First-principles data

Compound	Space group	System	Method	Result	expt.
IrZnGa2	P42/mnm	-	DFT-r2SCAN	ΔEf -0.4 eV per atom	-
Hf2CdN	P63/mmc	spin-orbit: if heavy	the Boltzmann equation for a metal (r²SCAN, scaled by Ziman's formula, with PBEsol's spin-orbit correction)	r2SCAN Ziman electron-phonon resistivity at 77 K, SOC-corrected where applicable 4.09 micro-ohm cm	-
ScZr2	P63/mmc	-	DFT-r2SCAN	ΔEf 0.0 eV per atom	-
Ni3Ga2Ge	P-6m2	-	DFT-PBEsol	ΔEf -0.4 eV per atom	-
CaV4O11	Cmcm	-	DFT-r2SCAN	density 3.00 g/cm^3; formation energy with respect to competing phases 18 meV per atom; cohesive energy (E_coh) 5.90 eV per atom	-
FeIr2	Immm	-	DFT-r2SCAN	net spin moment 0.9 Bohr magnetons per atom	-
Sr3SnO4	I-43m	carriers: holes	DFT-HSE06	minimum effective mass of holes over all directions at the HSE06 level 0.73 mₑ; HSE06 hole effective mass along the heaviest direction 0.73 mₑ; assured DOS mass md* for holes from HSE06 0.73 mₑ; Nv*K* for holes (HSE06) 1.0; assured HSE06 complexity factor for holes 1.0; minimum same-k energy spacing between the topmost valence band and the next near the valence band maximum in HSE06 1.46 eV	-
Sm6Bi2O7	P-4m2	-	r²SCAN, from the optical spectrum	conduction-electron plasma energy 3.88 eV	-
Cd2ZnI6	P-31m	-	Meep, on r²SCAN with the gap of HSE06	WGP ER (λ = 193 nm) 36.9 dB; transmittance of the wire-grid polariser at a wavelength of 193 nm 20 %	-
(-112)-oriented SiB8O8F12 surface	P1	-	DFT-r2SCAN	surface energy per unit area 0.1 J/m²	-
(211)-oriented spinel MgRh2O4 surface	Fd-3m	-	r²SCAN+rVV10	surface energy per unit area 2.2 J/m²	-
SrSnS2	Pm	-	r²SCAN+rVV10	average volume per atom 25 Å^3/atom	-
Cs4Te3S3	P1	-	DD-RSH-CAM with spin-orbit coupling	calculated DD-RSH-CAM minimum direct gap minus fundamental gap 0.04 eV	-
(112)-oriented SrPd2Al2 surface	P4/nmm	-	DFT-r2SCAN	surface energy per unit area 1.0 J/m²	-
Ni2GaAl	Fm-3m	-	DFT-r2SCAN	ΔEf -0.5 eV per atom	-
HgS	Pnma	temperature: 900, carriers: electrons, doping: 19	r²SCAN's bands with HSE06's correction to the gap (with spin-orbit coupling)	calculated energy gap including spin-orbit interaction 2.34 eV	HgS (phase not stated): band gap = 2.0 eV (pigment vermilion)